Compound & Symmetry & Case & Method & Result & measured \\
\hline
CdAl₄As₄Se & No. 160 & (112̄0) facet & RPBE & DFT (RPBE) adsorption energy for O* 0.27 eV; DFT-RPBE CO adsorption energy -0.38 eV; E_ads(O) − E_ads(CO) (RPBE) 0.65 eV & - \\
Y2GaS & Cmcm & - & r²SCAN & G 54 GPa; E-modulus 134 GPa & - \\
ilmenite-type manganese metastannate & - & - & r²SCAN & bulk modulus 161 GPa & MnSnO3 (perovskite, Pnma): bulk modulus = 196 GPa (powder, isothermal, high-pressure phase, extrapolated to zero pressure, K' assumed 4, diamond anvil cell XRD) \\
Ti₃MoIr₂ & No. 164 & (011̄2) facet & the study of adsorption in HSE06+D4 (starting from r2SCAN's structures) & HSE06+D4 adsorption energy of hydrogen -1.492 eV & - \\
DyIr₂Si₂ & No. 129 & - & r²SCAN & formation energy from the elements -1.16 eV per atom & - \\
Mg₃In₂Se₆ & No. 146 & - & r2SCAN+rVV10 & formation energy from the elements -1.08 eV per atom & - \\
Ca₂NbO₄ & No. 55 & - & HSE & computed lowest direct bandgap 2.15 eV & - \\
Cd₂GeO₄ (cadmium orthogermanate) & No. 62 & - & r2SCAN+rVV10 & formation energy from the elements -1.52 eV per atom & - \\